Within HSEsol, a two-dimensional (2D) nanosheet of HfSSe (+1.5% biaxial strain in its plane) (remark: doubtful) is found to have an ionization energy of 6.28 eV.
A two-dimensional (2D) nanosheet of MoWSeS2Te (+0.8% uniaxial strain along a shortest lattice vector) was studied in rSCAN (remark: doubtful), where its ionization energy equals 6.15 eV.
Within MS2, a sheet of TiBr3 (+1.5% biaxial strain in its plane) is found to have an ionization energy of 5.58 eV.
Within WC, a two-dimensional (2D) nanosheet of GaIn2Se3 (-0.5% uniaxial strain along a shortest lattice vector) is found to have an ionization energy of 5.66 eV.
A two-dimensional (2D) nanosheet of AsSbSTe2 (+1.6% biaxial strain in its plane) was studied in DFT (LDA) (remark: doubtful), where its ionization energy equals 6.04 eV.
A two-dimensional (2D) nanosheet of In8Te2Se5S (+1.5% uniaxial strain in its plane, at right angles to a shortest lattice vector) was studied in PBE+D3(BJ), where its ionization energy equals 5.74 eV.
Within hybrid DFT (HSE06), a two-dimensional (2D) nanosheet of Pb3ZrS8 (on the lattice of ZrSn3S8) is found to have an ionization energy of 7.06 eV.
A two-dimensional (2D) nanosheet of Mo2Te3S was studied in PW91 (remark: doubtful), where its ionization energy equals 4.77 eV.
A sheet of As2SeS2 (+2% biaxial strain in its plane) was studied in DFT-PBE, where its ionization energy equals 5.80 eV.
A two-dimensional (2D) nanosheet of Mo2S3Se (+0.5% biaxial strain in its plane) was studied in hybrid DFT (HSE06) (remark: doubtful), where its ionization energy equals 6.41 eV.
A sheet of HfPt2SSe5 (-1% uniaxial strain along a shortest lattice vector) was studied in PW91 (remark: doubtful), where its ionization energy equals 5.47 eV.
Within DFT-PBE, a two-dimensional (2D) nanosheet of InBiSnTe4 (+0.75% biaxial strain in its plane) (remark: doubtful) is found to have an ionization energy of 4.90 eV.
A sheet of ZnWO4 was studied in HSE06@PBE, where its ionization energy equals 8.98 eV.
A two-dimensional (2D) nanosheet of W2S3Se was studied in DFT (LDA) (remark: doubtful), where its ionization energy equals 5.70 eV.
A sheet of HfZrS4 was studied in LAK, where its ionization energy equals 6.83 eV.
A two-dimensional (2D) nanosheet of zirconium molybdate was studied in HSEsol, where its ionization energy equals 10.02 eV.
Within SCAN, a two-dimensional (2D) nanosheet of PbPS3 is found to have an ionization energy of 6.38 eV.
Within r2SCAN+D3(BJ), a two-dimensional (2D) nanosheet of Pt2SnSe3S3 (remark: doubtful) is found to have an ionization energy of 6.19 eV.
Within DFT-PBEsol, a two-dimensional (2D) nanosheet of molybdenum disulfide is found to have an ionization energy of 5.96 eV.
Within DFT (r2SCAN), a two-dimensional (2D) nanosheet of BiSbSe3 (+1.2% biaxial strain in its plane) (remark: doubtful) is found to have an ionization energy of 5.91 eV.
A sheet of Sn6MgZnO8 (+4% biaxial strain in its plane) was studied in hybrid DFT (HSE06) (remark: doubtful), where its ionization energy equals 5.31 eV.
Within DFT (LDA), a two-dimensional (2D) nanosheet of germanium selenide is found to have an ionization energy of 4.38 eV.
A sheet of HfZrTiSe6 (+2.4% biaxial strain in its plane) was studied in DFT (r2SCAN), where its ionization energy equals 5.95 eV.
A two-dimensional (2D) nanosheet of BiSb3Se2Te4 (+1.6% uniaxial strain in its plane, at right angles to a shortest lattice vector, other dimensions held) was studied in hybrid DFT (HSE06), where its ionization energy equals 5.29 eV.
Within hybrid DFT (HSE06), a two-dimensional (2D) nanosheet of GeSnSe4 (remark: doubtful: the step to a band edge, which was taken from another method's bands, may not hold here) is found to have an ionization energy of 6.20 eV.
A two-dimensional (2D) nanosheet of CdTeMoO6 (-1.5% uniaxial strain in its plane, at right angles to a shortest lattice vector) was studied in PBE0@PBE, where its ionization energy equals 9.27 eV.
Within rSCAN, a sheet of BiSbSeTe2 (remark: doubtful) is found to have an ionization energy of 5.25 eV.
Within HSE03, a two-dimensional (2D) nanosheet of Ge2PBr (-2% biaxial strain in its plane) is found to have an ionization energy of 5.33 eV.
Within DFT-PBE, a two-dimensional (2D) nanosheet of PtSnS4 is found to have an ionization energy of 6.06 eV.
Within DFT-PBEsol, a two-dimensional (2D) nanosheet of SnSSe (remark: doubtful) is found to have an ionization energy of 6.31 eV.
A sheet of W2Mo2S5Se3 was studied in DFT (LDA) (remark: doubtful), where its ionization energy equals 5.59 eV.
A two-dimensional (2D) nanosheet of bismuth telluride (+2% biaxial strain in its plane) was studied in DFT-PBEsol, where its ionization energy equals 5.50 eV.